First-principles data

| Crystal | Symmetry | System | Functional | Frequency of the lowest Γ-point optical mode (negative values denote imaginary frequencies) [cm^-1] |
|---|---|---|---|---|
| C10H6B2F4N4 | C2/m | external pressure of 4 GPa | rVV10 | 96.20 |
| Sc5Co4Pb | P4/mmm | - | PBEsol | 39.08 |
| Fe2PdNi9 | P4/mmm | - | EAM (force field) | 100.2 |
| C16H24Br4CuN2 | C2 | - | rVV10 | 30.23 |
| Mn2CdGa | P4/mmm | - | SevenNet-l3i5 (machine-learned potential) | 100.3 |
| Zr5Zn2Al | I4/mmm | - | PBEsol | 108.4 |
| AlB2NSb2 | P3m1 | - | PBEsol | 57.93 |
| NbWMn2 | Fm-3m | - | PBEsol | 167.9 |
| Cs2CuAuI6 | I4/mmm | - | PET-OMAD-S (machine-learned potential) | 17.54 |
| MoRu2Ni | P4/mmm | - | PBEsol | 141.5 |
| MoP | P63/mmc | -1% biaxial strain in the (0001) plane | PBEsol | 175.9 |
| C29H23OP | Cc | external pressure of 2 GPa | rVV10 | 38.17 |
| Cd2Mg4S3Se3 | P3m1 | - | r2SCAN | 26.43 |
| ScZr4In | Cmmm | - | PET-MAD-S 1.6 (machine-learned potential) | 98.73 |
| Zr2Ni2GeSb | I-42d | - | MACE-MPA-0 (machine-learned potential) | 121.6 |
| Ti3VO8 | C222 | - | PET-OMat-S (machine-learned potential) | -330.2 |